Simulation summary

1. CoMnO3(OH) (space group Pm), pair: Co Mn: PET-OMATPES, in a cluster expansion on structures that the potential relaxed and DFT didn't order–disorder Tc (MLIP cluster expansion) 770 K, antisite concentration at 1000 K from a cluster expansion fitted to a machine-learned potential 24.5 %, chemical ordering energy from a cluster expansion fitted to a machine-learning potential 17 meV/atom